- P42/nmc tetragonal Hf0.5Zr0.5O2, Ba on 3.12% of cation sites, compensating O vacancies on 1.56% of O sites, lattice-matched to the polar phase's (111) plane under +2% biaxial strain, own minimum-energy orientation, cation disorder from a single Zr16Hf15BaO63 SQS: r2SCAN+rVV10 (remark: not checked against measurements; the tetragonal cell is distorted, and is tetragonal only on average) shortest pseudocubic lattice parameter 5.136 Å, middle pseudocubic lattice parameter 5.169 Å, max(apc, bpc, cpc) 5.191 Å
- P21/c monoclinic phase of Hf0.5Zr0.5O2 with Gd dopants at 12.5% of cation sites and charge-neutralizing O vacancies at 3.12% of sites, lattice-matched to the polar phase's (001) plane under 0% biaxial strain, own minimum-energy orientation, cation disorder from a single Hf14Zr14Gd4O62 SQS: r2SCAN meta-GGA (remark: not checked against measurements) shortest pseudocubic lattice parameter 5.098 Å, middle pseudocubic lattice parameter 5.285 Å, max(apc, bpc, cpc) 5.339 Å
- P21/c monoclinic ZrO2 with 6.25% Gd and 6.25% Sc cation-site substitution and 3.12% compensating O-site vacancies, 0 GPa, Zr28Gd2Sc2O62 quasirandom supercell, single configuration: DFT-LDA (remark: not checked against measurements) shortest pseudocubic lattice parameter 5.127 Å, middle pseudocubic lattice parameter 5.164 Å, max(apc, bpc, cpc) 5.265 Å
- (V, N)-codoped HfO2 in the antipolar Pbca structure (6.25% cation and 3.12% anion substitution, respectively), 0 GPa, Hf30V2O62N2 quasirandom supercell, single configuration: r2SCAN+rVV10 (remark: not checked against measurements) shortest pseudocubic lattice parameter 4.973 Å, middle pseudocubic lattice parameter 5.037 Å, max(apc, bpc, cpc) 5.204 Å
- P42/nmc tetragonal ZrO2, Gd on 6.25% of cation sites, compensating O vacancies on 1.56% of O sites, lattice-matched to the polar phase's (111) plane under -1% biaxial strain, own minimum-energy orientation, cation disorder from a single Zr30Gd2O63 SQS: DFT-LDA (remark: not checked against measurements) shortest pseudocubic lattice parameter 5.036 Å, middle pseudocubic lattice parameter 5.051 Å, max(apc, bpc, cpc) 5.109 Å
- P42/nmc tetragonal HfO2, La on 12.5% of cation sites, compensating O vacancies on 3.12% of O sites, lattice-matched to the polar phase's (111) plane under +2% biaxial strain, own minimum-energy orientation, cation disorder from a single Hf28La4O62 SQS: r2SCAN meta-GGA (remark: not checked against measurements; the tetragonal cell is distorted, and is tetragonal only on average) shortest pseudocubic lattice parameter 5.180 Å, middle pseudocubic lattice parameter 5.180 Å, max(apc, bpc, cpc) 5.246 Å
- tetragonal (P42/nmc) ZrO2, clamped to the polar phase's (111) plane at 0% biaxial strain, in its own lowest orientation: DFT (PBEsol) (remark: not checked against measurements) shortest pseudocubic lattice parameter 5.068 Å, middle pseudocubic lattice parameter 5.070 Å, max(apc, bpc, cpc) 5.192 Å
- Ba-doped antipolar orthorhombic Pbca HfO2 with 3.12% Ba on the cation sites and 1.56% charge-compensating O vacancies on the O sites, lattice-matched to the polar phase's (001) plane under +1% biaxial strain, own minimum-energy orientation, cation disorder from a single Hf31BaO63 SQS: DFT (PBEsol) (remark: not checked against measurements) shortest pseudocubic lattice parameter 4.973 Å, middle pseudocubic lattice parameter 5.071 Å, max(apc, bpc, cpc) 5.301 Å
- monoclinic ZrO2 (P21/c) alloyed with Si at 6.25% of the metal sites, lattice-matched to the polar phase's (111) plane under +3% biaxial strain, own minimum-energy orientation, cation disorder from a single Zr30Si2O64 SQS: r2SCAN+rVV10 (remark: not checked against measurements) shortest pseudocubic lattice parameter 5.002 Å, middle pseudocubic lattice parameter 5.198 Å, max(apc, bpc, cpc) 5.300 Å
- P42/nmc tetragonal ZrO2:(Nb,N), Nb on 12.5% of cation sites, N on 6.25% of anion sites, 0 GPa, Zr28Nb4O60N4 quasirandom supercell, single configuration: DFT (PBEsol) (remark: not checked against measurements) shortest pseudocubic lattice parameter 5.066 Å, middle pseudocubic lattice parameter 5.072 Å, max(apc, bpc, cpc) 5.195 Å
- antipolar orthorhombic Pbca HfO2 with a germanium cation fraction of 18.8%, 0 GPa, Hf26Ge6O64 quasirandom supercell, single configuration: r2SCAN+rVV10 (remark: not checked against measurements) shortest pseudocubic lattice parameter 4.959 Å, middle pseudocubic lattice parameter 5.023 Å, max(apc, bpc, cpc) 5.166 Å
- tetragonal (P42/nmc) ZrO2 with Mg on 3.12% of the cation sites and compensating vacancies on 1.56% of the O sites, clamped to the polar phase's (111) plane at -1% biaxial strain, in its own lowest orientation, one quasi-random Zr31MgO63 cell: DFT-LDA (remark: not checked against measurements) shortest pseudocubic lattice parameter 5.020 Å, middle pseudocubic lattice parameter 5.022 Å, max(apc, bpc, cpc) 5.102 Å
- Si-substituted Hf0.5Zr0.5O2 with the tetragonal P42/nmc structure and an Si cation fraction of 6.25%, lattice-matched to the polar phase's (001) plane under +1% biaxial strain, own minimum-energy orientation, cation disorder from a single Hf15Zr15Si2O64 SQS: r2SCAN meta-GGA (remark: not checked against measurements; the tetragonal cell is distorted, and is tetragonal only on average) shortest pseudocubic lattice parameter 5.030 Å, middle pseudocubic lattice parameter 5.085 Å, max(apc, bpc, cpc) 5.373 Å
- monoclinic ZrO2, space group P21/c, with Y on 12.5% and Mo on 6.25% of cation sites, 0 GPa, Zr26Y4Mo2O64 quasirandom supercell, single configuration: r2SCAN meta-GGA (remark: not checked against measurements) shortest pseudocubic lattice parameter 5.177 Å, middle pseudocubic lattice parameter 5.246 Å, max(apc, bpc, cpc) 5.347 Å
- Zr-substituted HfO2 with the tetragonal P42/nmc structure and an Zr cation fraction of 75%, 0 GPa, Zr24Hf8O64 quasirandom supercell, single configuration: HSE06 hybrid DFT shortest pseudocubic lattice parameter 5.070 Å, middle pseudocubic lattice parameter 5.070 Å, max(apc, bpc, cpc) 5.197 Å
- antipolar orthorhombic Pbca HfO2 with a cerium cation fraction of 6.25%, lattice-matched to the polar phase's (001) plane under 0% biaxial strain, own minimum-energy orientation, cation disorder from a single Hf30Ce2O64 SQS: DFT-LDA (remark: not checked against measurements) shortest pseudocubic lattice parameter 4.986 Å, middle pseudocubic lattice parameter 5.006 Å, max(apc, bpc, cpc) 5.200 Å
- P42/nmc tetragonal Hf0.5Zr0.5O2, Lu on 12.5% of cation sites, compensating O vacancies on 3.12% of O sites, 0 GPa, Hf14Zr14Lu4O62 quasirandom supercell, single configuration: DFT (PBEsol) (remark: not checked against measurements) shortest pseudocubic lattice parameter 5.089 Å, middle pseudocubic lattice parameter 5.103 Å, max(apc, bpc, cpc) 5.111 Å
- monoclinic (P21/c) ZrO2 with Ca on 6.25% of the cation sites and compensating vacancies on 3.12% of the O sites, stress-free, one quasi-random Zr30Ca2O62 cell: r2SCAN+rVV10 (remark: not checked against measurements) shortest pseudocubic lattice parameter 5.166 Å, middle pseudocubic lattice parameter 5.199 Å, max(apc, bpc, cpc) 5.336 Å
- La,Ta co-doped antipolar orthorhombic Pbca HfO2 with 12.5% La and 12.5% Ta on the cation sites, 0 GPa, Hf24La4Ta4O64 quasirandom supercell, single configuration: DFT-LDA (remark: not checked against measurements) shortest pseudocubic lattice parameter 5.021 Å, middle pseudocubic lattice parameter 5.067 Å, max(apc, bpc, cpc) 5.214 Å
- monoclinic (P21/c) HfO2 with Mn on 6.25% of the cation sites and compensating vacancies on 3.12% of the O sites, stress-free, one quasi-random Hf30Mn2O62 cell: DFT-LDA (remark: not checked against measurements) shortest pseudocubic lattice parameter 5.059 Å, middle pseudocubic lattice parameter 5.112 Å, max(apc, bpc, cpc) 5.230 Å
- Si-substituted HfO2 with the tetragonal P42/nmc structure and an Si cation fraction of 6.25%, lattice-matched to the polar phase's (111) plane under +2% biaxial strain, own minimum-energy orientation, cation disorder from a single Hf30Si2O64 SQS: r2SCAN+rVV10 (remark: not checked against measurements; the tetragonal cell is distorted, and is tetragonal only on average) shortest pseudocubic lattice parameter 5.023 Å, middle pseudocubic lattice parameter 5.114 Å, max(apc, bpc, cpc) 5.198 Å
- t-ZrO2 (space group P42/nmc) co-doped with 6.25% La and 6.25% Gd on cation sites plus 3.12% compensating V_O per O site, 0 GPa, Zr28La2Gd2O62 quasirandom supercell, single configuration: r2SCAN+rVV10 (remark: not checked against measurements) shortest pseudocubic lattice parameter 5.146 Å, middle pseudocubic lattice parameter 5.146 Å, max(apc, bpc, cpc) 5.195 Å
- P21/c monoclinic phase of Hf0.5Zr0.5O2 with Sc dopants at 6.25% of cation sites and charge-neutralizing O vacancies at 1.56% of sites, lattice-matched to the polar phase's (001) plane under -1% biaxial strain, own minimum-energy orientation, cation disorder from a single Hf15Zr15Sc2O63 SQS: r2SCAN+rVV10 (remark: not checked against measurements) shortest pseudocubic lattice parameter 4.990 Å, middle pseudocubic lattice parameter 5.189 Å, max(apc, bpc, cpc) 5.311 Å
- polar orthorhombic (Pca21) ZrO2 with Ca on 3.12% of the cation sites and compensating vacancies on 1.56% of the O sites, clamped to the polar phase's (001) plane at 0% biaxial strain, in its own lowest orientation, one quasi-random Zr31CaO63 cell: r2SCAN meta-GGA (remark: not checked against measurements) shortest pseudocubic lattice parameter 5.076 Å, middle pseudocubic lattice parameter 5.117 Å, max(apc, bpc, cpc) 5.288 Å